Computed values

MoO2Cl2/Mo(110) | detailed balance with unit sticking on optB88-vdW//rev-vdW-DF2 (remark: the same calculation in rev-vdW-DF2 missed its lab check on binding energies) | desorption rate constant at 200 °C, log10(k/s⁻¹): -33.9 | desorption rate constant at 300 °C, log10(k/s⁻¹): -24.9 | desorption rate constant at 400 °C, log10(k/s⁻¹): -18.6
HN(CH3)2 adsorbed on Si-terminated tetragonal MoSi2(112) | detailed balance with unit sticking on rev-vdW-DF2 (remark: this method missed its lab check on binding energies) | desorption rate constant at 200 °C, log10(k/s⁻¹): 3.0 | desorption rate constant at 300 °C, log10(k/s⁻¹): 5.3 | desorption rate constant at 400 °C, log10(k/s⁻¹): 7.0
Ru(cymene)(tmm) adsorbed on Ru(0001), cymene: p-cymene, tmm: trimethylenemethane | detailed balance with unit sticking on optB88-vdW//rev-vdW-DF2 (remark: the same calculation in rev-vdW-DF2 missed its lab check on binding energies) | desorption rate constant at 200 °C, log10(k/s⁻¹): -0.5 | desorption rate constant at 300 °C, log10(k/s⁻¹): 2.8 | desorption rate constant at 400 °C, log10(k/s⁻¹): 5.1